| formula | case | theory | remark | result |
|---|---|---|---|---|
| adsorbate-free cubic-phase TaN(100) with structural distortion | C atom (bonded to H and 2 C, and to Ta of the surface; C-C 1.52 Å, C-surface Ta 2.27 Å) of intact adsorbed Ru(EtCp)2, θ = 0.65 nm⁻² | r²SCAN+rVV10 | the thin slab distorts; the surface is metastable, as it has a lower form; a lower magnetic state wasn't used; partly dissociated, with a bond stretched by over 18%; a bond of the surface opens | bond length C-H 1.10 Å; height above the adsorbate-free surface's top heavy atom 1.6 Å |
| hydroxylated monoclinic ZrO2(-111), with 4.5 bridging OH per nm² | C atom (bonded to H, C and N; one of 2 alike) of intact adsorbed 1,3-dimethylimidazol-2-ylidene, coverage 0.75 per nm² | r²SCAN+rVV10 | a bond of the surface opens | bond length C-H 1.08 Å; bond length C-C 1.35 Å; bond length C-N 1.37 Å; height above the adsorbate-free surface's top heavy atom 3.4 Å |
| clean Cu₂O(111) slab | C atom (in CH3O3S; bonded to 3 H and S) of reacted MeSO3H (split into CH3O3S (on Cu) and H (on O)), θ = 0.81 nm⁻² | r²SCAN+rVV10 | another termination may be more stable; the surface is metastable, as it has a lower form; includes a rearrangement of the slab; other products may be lower | bond length C-H 1.09 Å; bond length C-S 1.76 Å; height above the adsorbate-free surface's top heavy atom 3.7 Å |
| clean InAs(110) slab | C atom (in C3H9Si; bonded to 3 H and Si; one of 3 alike) of the adsorbed product of the step SiMe3(NMe2) → SiMe3* + NMe2*, θ = 0.64 nm⁻² | r²SCAN+rVV10 | the product may have lower forms | bond length C-H 1.09 Å; bond length C-Si 1.87 Å; height above the adsorbate-free surface's top heavy atom 2.1 Å |
| bare Pd(111) | C atom (bonded to 3 H and C) of intact adsorbed acetic acid, coverage 0.95 per nm² | r²SCAN+rVV10 | - | bond length C-H 1.09 Å; bond length C-C 1.49 Å; height above the adsorbate-free surface's top heavy atom 4.6 Å |
| uncovered (111) face of copper | C atom (in CH3; bonded to 3 H, and to 3 Cu of the surface) of the adsorbed product of the step AlMe3 → AlMe2* + Me*, θ = 1.14 nm⁻² | r²SCAN+rVV10 | the product may have lower forms | bond length C-H 1.10 Å; shortest bond length C-Cu (to the surface) 2.17 Å; longest bond length C-Cu (to the surface) 2.22 Å; height above the adsorbate-free surface's top heavy atom 1.7 Å |
| (001)-oriented monoclinic HfO₂ after surface hydroxylation (7.6 × 10¹⁴ OH/cm² in bridging sites) | C atom (in C3H8HfN; bonded to 2 H, N and C) of the adsorbed product of the step O-H* + (O)2Hf(NEtMe)2* → (O)3Hf(NEtMe)* + HNEtMe (earlier: Hf(NEtMe)4 binds at O-H and loses NEtMe as HNEtMe, then the grafted group loses NEtMe as HNEtMe to another O-H), θ = 0.95 nm⁻² | r²SCAN+rVV10 | the product may have lower forms | bond length C-H 1.10 Å; bond length C-N 1.45 Å; bond length C-C 1.52 Å; height above the adsorbate-free surface's top heavy atom 3.6 Å |
| (101) facet of SiO₂ in the α-cristobalite phase capped with 4.9 OCH₃ per nm² | C atom (in CH3; bonded to 3 H, and to C of the surface) of reacted GaMe3 (split into C2H6Ga (on O) and C2H6 (with CH3 from the slab, with no bond to the surface)), θ = 0.61 nm⁻² | r²SCAN+rVV10 | other products may be lower | bond length C-H 1.09 Å; bond length C-C (to the surface) 1.52 Å; height above the adsorbate-free surface's top heavy atom 1.0 Å |
| uncovered (110) face of tungsten | C atom (bonded to H, 2 C and Ru, and to W of the surface) of intact adsorbed (2,4-dimethylpentadienyl)(ethylcyclopentadienyl)ruthenium, θ = 0.88 nm⁻² | r²SCAN+rVV10 | partly dissociated, with a bond stretched by over 18% | bond length C-H 1.14 Å; shortest bond length C-C 1.44 Å; longest bond length C-C 1.45 Å; bond length C-Ru 2.19 Å; bond length C-W (to the surface) 2.41 Å; height above the adsorbate-free surface's top heavy atom 2.5 Å |
| Al₂O₃ (amorphous, 7.2 surface F per nm²) | C atom (bonded to H, 2 C and Pt; one of 3 alike) of intact adsorbed Pt(MeCp)Me3, θ = 0.90 nm⁻² | r²SCAN+rVV10 | one small patch, and a learned potential made the glass; the surface is metastable, as it has a lower form | bond length C-H 1.08 Å; shortest bond length C-C 1.41 Å; longest bond length C-C 1.44 Å; bond length C-Pt 2.36 Å; height above the adsorbate-free surface's top heavy atom 0.8 Å |
| chlorinated rutile TiO2(110), with 2.6 terminal Cl and 2.6 bridging Cl per nm² | C atom (bonded to 2 H, O and C) of intact adsorbed EtOH, coverage 0.87 per nm² | r²SCAN+rVV10 | - | bond length C-H 1.09 Å; bond length C-O 1.45 Å; bond length C-C 1.51 Å; height above the adsorbate-free surface's top heavy atom 0.5 Å |
| Si0.5Ge0.5(100)-(2×1), with one H on each dimer atom | C atom (in C4H9O; bonded to 3 H and C; one of 3 alike) of reacted tBuOH (split into C4H9O (on Si) and H (on Ge)), coverage 0.82 per nm² | r²SCAN+rVV10 | one random arrangement of the alloy; other products may be lower | bond length C-H 1.09 Å; bond length C-C 1.52 Å; height above the adsorbate-free surface's top heavy atom 3.1 Å |
| uncovered (110) face of molybdenum | C atom (bonded to H and 2 C, and to 2 Mo of the surface; one of 2 alike) of intact adsorbed (benzene)(1,3-cyclohexadiene)ruthenium, θ = 0.89 nm⁻² | r²SCAN+rVV10 | partly dissociated, with a bond stretched by over 18% | bond length C-H 1.15 Å; shortest bond length C-C 1.49 Å; longest bond length C-C 1.53 Å; shortest bond length C-Mo (to the surface) 2.32 Å; longest bond length C-Mo (to the surface) 2.55 Å; height above the adsorbate-free surface's top heavy atom 2.1 Å |
| uncovered (111) face of platinum | C atom (in C2H5; bonded to 2 H and C, and to Pt of the surface; one of 2 alike) of reacted GaEt3 (split into C2H5Ga (on Pt) and 2 × C2H5 (on Pt)), θ = 0.94 nm⁻² | r²SCAN+rVV10 | other products may be lower | bond length C-H 1.09 Å; bond length C-C 1.51 Å; bond length C-Pt (to the surface) 2.07 Å; height above the adsorbate-free surface's top heavy atom 2.3 Å |
| hydroxylated wurtzite ZnO(0001) (5.6 bridging OH/nm²) | C atom (in C7H19N2Sn; bonded to H, 2 C and Sn) of the adsorbed product of the step O-H* + Sn(iPr)(NMe2)3 → O-Sn(iPr)(NMe2)2* + HNMe2, θ = 0.92 nm⁻² | r²SCAN+rVV10 | the slab has an unscreened polarization field; the product may have lower forms | bond length C-H 1.10 Å; shortest bond length C-C 1.52 Å; longest bond length C-C 1.53 Å; bond length C-Sn 2.19 Å; height above the adsorbate-free surface's top heavy atom 3.6 Å |
| bare (0001) β-Si₃N₄ | C atom (in C5H5; bonded to H and 2 C, and to Si of the surface) of reacted MgCp2 (split into C5H5Mg (on N and Si) and C5H5 (on Si)), θ = 0.67 nm⁻² | r²SCAN+rVV10 | the surface is metastable, as it has a lower form; other products may be lower | bond length C-H 1.10 Å; shortest bond length C-C 1.49 Å; longest bond length C-C 1.50 Å; bond length C-Si (to the surface) 1.92 Å; height above the adsorbate-free surface's top heavy atom 1.5 Å |
| bare Co(0001) | C atom (bonded to H and 2 C, and to 2 Co of the surface; one of 2 alike) of intact adsorbed thiophene, coverage 1.19 per nm² | r²SCAN+rVV10 | at best metastable, as a reacted form is lower | bond length C-H 1.09 Å; shortest bond length C-C 1.44 Å; longest bond length C-C 1.46 Å; shortest bond length C-Co (to the surface) 2.18 Å; longest bond length C-Co (to the surface) 2.39 Å; height above the adsorbate-free surface's top heavy atom 2.0 Å |
| unpassivated Si(111) surface in the 2×2 adatom–rest-atom structure | C atom (bonded to 3 H and C) of intact adsorbed EtSH, θ = 0.65 nm⁻² | r²SCAN+rVV10 | the real surface's full reconstruction is left out; at best metastable, as a reacted form is lower | bond length C-H 1.09 Å; bond length C-C 1.52 Å; height above the adsorbate-free surface's top heavy atom 2.6 Å |
| non-crystalline Ta₂O₅ carrying 4.7 OH per nm² of surface | C atom (in C3H8AlO2; bonded to H, O and 2 C) of the adsorbed product of the step O-AlMe(OiPr)* + H2O → O-Al(OH)(OiPr)* + CH4 (earlier: AlMe2(OiPr) monomer binds at O-H and loses Me as CH4), θ = 0.79 nm⁻² | r²SCAN+rVV10 | one small patch, and a learned potential made the glass; the surface is metastable, as it has a lower form; the product may have lower forms | bond length C-H 1.10 Å; bond length C-O 1.43 Å; bond length C-C 1.52 Å; height above the adsorbate-free surface's top heavy atom 1.7 Å |
| Ru(0001)-(2×2) with 0.25 ML of O in hcp sites | C atom (bonded to 3 H and Si) of intact adsorbed SiMeCl3, θ = 0.99 nm⁻² | r²SCAN+rVV10 | at best metastable, as a reacted form is lower | bond length C-H 1.09 Å; bond length C-Si 1.83 Å; height above the adsorbate-free surface's top heavy atom 2.8 Å |
| clean CoSi₂(111) with the surface stacking sequence Si/Co/Si | C atom (bonded to H, 2 C and Ni; one of 6 alike) of intact adsorbed NiCp2, θ = 0.91 nm⁻² | r²SCAN+rVV10 | partly dissociated, with a bond stretched by over 18% | bond length C-H 1.08 Å; shortest bond length C-C 1.40 Å; longest bond length C-C 1.43 Å; bond length C-Ni 2.15 Å; height above the adsorbate-free surface's top heavy atom 3.1 Å |
| clean TiN(100) slab | C atom (bonded to H, 2 C and Hf; one of 10 alike) of intact adsorbed HfCp2Cl2, θ = 0.86 nm⁻² | r²SCAN+rVV10 | - | bond length C-H 1.08 Å; shortest bond length C-C 1.41 Å; longest bond length C-C 1.42 Å; bond length C-Hf 2.49 Å; height above the adsorbate-free surface's top heavy atom 5.4 Å |